When rhombohedral ordered Hg0.5Zn0.5O (R-3m, #166) is calculated with r²SCAN, the electron band mass is 0.36 m_0.
When BaCdSb (C2/m) is calculated with r2SCAN+rVV10, the electron band mass is 0.35 m_0.
When monoclinic Cl6KLiZn2 (C2/c, #15) is calculated with r2SCAN+rVV10, the electron band mass is 0.54 m_0.
We ran r²SCAN on tetragonal FrNb3O10Sr2 (P4/mmm, #123) and found that its electron band mass is 0.46 m_0.
When orthorhombic AuPb4Rb3 (Pmmn, #59) is calculated with r²SCAN, the electron band mass is 0.46 m_0.
When tetragonal F5GaSr (I4/m, #87) is calculated with r²SCAN, the electron band mass is 0.55 m_0.
We ran r2SCAN+rVV10 on CsRbIn2Cl8 (I-4) and found that its electron band mass is 0.66 m_0.
When monoclinic O8Pb3Ra2 (C2/m, #12) is calculated with r²SCAN, the electron band mass is 0.36 m_0.
When monoclinic C13H13NO3S (P21, #4) is calculated with r2SCAN+rVV10, the electron band mass is 6.90 m_0.
When monoclinic Br6CuScTl (C2, #5) is calculated with r2SCAN+rVV10, the electron band mass is 12.00 m_0.
We ran r²SCAN on monoclinic O6RuSr2Tl (C2/m, #12) and found that its electron band mass is 0.54 m_0.
When cubic F6GaLu (Fm-3m, #225) is calculated with r²SCAN, the electron band mass is 0.57 m_0.
We ran r2SCAN+rVV10 on triclinic In2S2SeSi (P-1, #2) and found that its electron band mass is 0.47 m_0.
When monoclinic Cu3F8K (C2/m, #12) is calculated with r²SCAN, the electron band mass is 2.10 m_0.
When rhombohedral F6InTa (R-3m, #166) is calculated with r²SCAN, the electron band mass is 6.20 m_0.
When triclinic C9H11ClN4 (P-1, #2) is calculated with r2SCAN+rVV10, the electron band mass is 9.60 m_0.
We ran r2SCAN+rVV10 on trigonal Ag2NaRbSe2 (P-3m1, #164) and found that its electron band mass is 0.10 m_0.
When Ra2BrCl3 (P-4m2) is calculated with r2SCAN+rVV10, the electron band mass is 0.37 m_0.
When triclinic Br8RbSn2V (P-1, #2) is calculated with r2SCAN+U+rVV10, the electron band mass is 9.10 m_0.
We ran r²SCAN on rhombohedral Cr2K2O8Pb (R-3m, #166) and found that its electron band mass is 2.00 m_0.
We ran r2SCAN+rVV10 on triclinic C20H40CoN4O12 (P-1, #2) and found that its electron band mass is 17.00 m_0.
We ran r2SCAN+rVV10 on monoclinic Cl6K5Rb (C2/m, #12) and found that its electron band mass is 0.45 m_0.
When C26H26F6N8O6Si (P-1) is calculated with r2SCAN+rVV10, the electron band mass is 7.10 m_0.
When orthorhombic Au2BaSiTe4 (I222, #23) is calculated with r2SCAN+rVV10, the electron band mass is 0.36 m_0.
We ran r²SCAN on monoclinic B12H12Li2 (P21/c, #14) and found that its electron band mass is 0.54 m_0.
We ran r²SCAN on K2PtC2 (P-3m1) and found that its electron band mass is 0.29 m_0.
We ran r2SCAN+U on monoclinic MnO5Se2 (C2/c, #15) and found that its electron band mass is 6.40 m_0.
We ran r2SCAN+rVV10 on monoclinic Bi2ClCrSe4 (C2/m, #12) and found that its electron band mass is 1.20 m_0.
When rhombohedral SmTe2Tl (R-3m, #166) is calculated with r2SCAN+rVV10, the electron band mass is 0.57 m_0.
We ran r²SCAN on orthorhombic As2SeZn4 (Cmcm, #63) and found that its electron band mass is 0.18 m_0.
When triclinic MoO8S2 (P-1, #2) is calculated with r2SCAN+U+rVV10, the electron band mass is 7.90 m_0.
When NaZn(OH)3·3H2O (P-1) is calculated with r2SCAN+rVV10, the electron band mass is 0.52 m_0.